First-principles data

According to B2GP-PLYP-D3(BJ)//ωB97X-D3(BJ), dissociative electron attachment to gas-phase SiHCl2Br yielding SiCl2Br⁻ + H (remark: not checked against measurements) has a thermochemical threshold at 0 K of 0.82 eV.
At the ωB97M-V//ωB97X-D3(BJ) level, dissociative ionization of gaseous TaCl(OH) to TaCl⁺ + OH + 2e⁻ by electron impact (remark: not checked against measurements; a ground state's spin is unsure) shows a thermochemical threshold at 0 K of 13.03 eV.
At the CCSD(T)//ωB97X-D3(BJ) level, the Cr⁺ + PF3⁻ ion-pair channel in electron collisions with gas-phase Cr(PF3) (remark: not checked against measurements) shows a thermochemical threshold at 0 K of 7.26 eV.
According to PBE0-D3(BJ)//ωB97X-D3(BJ), the gas-phase dissociative electron attachment e⁻ + RuO2Br2 → RuOBr2⁻ + O (remark: not checked against measurements) has a thermochemical threshold at 0 K of 0.73 eV.
At the B2GP-PLYP-D3(BJ)//ωB97X-D3(BJ) level, the gas-phase ion-pair formation e⁻ + GaHMe → GaH⁺ + CH3⁻ + e⁻ (remark: not checked against measurements) shows a thermochemical threshold at 0 K of 9.86 eV.
At the PBE0-D3(BJ)//ωB97X-D3(BJ) level, the gas-phase ion-pair formation e⁻ + Zr(MeCp)(OMe) → Zr(MeCp)⁺ + OCH3⁻ + e⁻ (remark: not checked against measurements) shows a thermochemical threshold at 0 K of 8.93 eV.
At the ωB97M-V//ωB97X-D3(BJ) level, the gas-phase dissociative ionization e⁻ + WOCl4(NHMe2) → WOCl3(NHMe2)⁺ + Cl + 2 e⁻ (remark: not checked against measurements) shows a thermochemical threshold at 0 K of 9.96 eV.
At the CCSD(T)//ωB97X-D3(BJ) level, the CFClBr + I⁺ + 2e⁻ channel in the electron ionization of gas-phase CFClBrI shows a thermochemical threshold at 0 K of 12.11 eV.
According to PBE0-D3(BJ)//ωB97X-D3(BJ), the loss of I⁻ from RuI4 on gas-phase electron attachment to leave neutral RuI3 (remark: not checked against measurements; the double hybrid and the other functionals disagree) has a thermochemical threshold at 0 K of -1.22 eV.
At the r2SCAN-D4//ωB97X-D3(BJ) level, the gas-phase EI fragmentation of (NbF5)2 giving [NbF5]⁺ + NbF5 + 2e⁻ (remark: not checked against measurements) shows a thermochemical threshold at 0 K of 14.14 eV.
At the ωB97M-V//ωB97X-D3(BJ) level, the gas-phase dissociative electron attachment e⁻ + GaMe(NiPr2) → GaMe + NiPr2⁻ (remark: not checked against measurements) shows a thermochemical threshold at 0 K of 0.67 eV.
According to B2GP-PLYP-D3(BJ)//ωB97X-D3(BJ), electron ionization of gaseous Ru(CO)4(PF3) with neutral loss of Ru(CO)4 to leave PF3⁺ and 2 free electrons (remark: not checked against measurements) has a thermochemical threshold at 0 K of 12.83 eV.
According to PBE0-D3(BJ)//ωB97X-D3(BJ), dissociative ionization of gaseous Li(OAc) by electron impact yielding Li⁺ + OAc + 2 e⁻ (remark: not checked against measurements) has a thermochemical threshold at 0 K of 10.46 eV.
At the B2GP-PLYP-D3(BJ)//ωB97X-D3(BJ) level, the loss of Cl⁻ from CCl4 on gas-phase electron attachment to leave neutral CCl3 (remark: not checked against measurements) shows a thermochemical threshold at 0 K of -0.71 eV.
According to CCSD(T)//ωB97X-D3(BJ), the gas-phase dissociative electron attachment e⁻ + InMe(vinyl) → In(vinyl)⁻ + CH3 (remark: not checked against measurements) has a thermochemical threshold at 0 K of 0.76 eV.
According to CCSD(T)//ωB97X-D3(BJ), the gas-phase dissociative ionization e⁻ + EtCHO → CH2CHO⁺ (rearranged) + CH3 + 2 e⁻ (parent molecule: propanal) has a thermochemical threshold at 0 K of 12.61 eV.
According to B2GP-PLYP-D3(BJ)//ωB97X-D3(BJ), the gas-phase ion-pair formation e⁻ + Ni(CO)3(SMe2) → Ni(CO)2(SMe2)⁻ + CO⁺ + e⁻ (remark: not checked against measurements; the double hybrid and the other functionals disagree; spin-contaminated) has a thermochemical threshold at 0 K of 17.19 eV.
According to ωB97M-V//ωB97X-D3(BJ), the gas-phase dissociative ionization e⁻ + TeH(tBu) → TeH + tBu⁺ + 2 e⁻ (remark: not checked against measurements) has a thermochemical threshold at 0 K of 8.56 eV.
At the PBE0-D3(BJ)//ωB97X-D3(BJ) level, dissociative ionization of gaseous Al(OAc)3 to Al(OAc)2⁺ + OAc + 2e⁻ by electron impact (remark: not checked against measurements) shows a thermochemical threshold at 0 K of 11.18 eV.
According to PBE0-D3(BJ)//ωB97X-D3(BJ), the gas-phase dissociative ionization e⁻ + Ge(tBu)Cl3 → Ge(tBu)Cl2 + Cl⁺ + 2 e⁻ (remark: not checked against measurements) has a thermochemical threshold at 0 K of 16.92 eV.
At the r2SCAN-D4//ωB97X-D3(BJ) level, the gas-phase dissociative electron attachment e⁻ + MoO2Cl(NEt2) → MoO2(NEt2) + Cl⁻ (remark: not checked against measurements) shows a thermochemical threshold at 0 K of 0.91 eV.
According to r2SCAN-D4//ωB97X-D3(BJ), the gas-phase dissociative electron attachment e⁻ + Ga(vinyl)3 → Ga(vinyl)2 + C2H3⁻ (remark: not checked against measurements) has a thermochemical threshold at 0 K of 2.92 eV.
According to r2SCAN-D4//ωB97X-D3(BJ), the gas-phase ion-pair formation e⁻ + VI4 → VI3⁺ + I⁻ + e⁻ (remark: not checked against measurements) has a thermochemical threshold at 0 K of 7.17 eV.
According to ωB97M-V//ωB97X-D3(BJ), the loss of F⁻ from MoHF on gas-phase electron attachment to leave neutral MoH (remark: not checked against measurements) has a thermochemical threshold at 0 K of 1.76 eV.